DFT results

We ran r2SCAN, of the electrons alone, at long wavelengths on M-fergusonite ErNbO₄ and found that its birefringence is 0.115 and its refractive index is 2.124.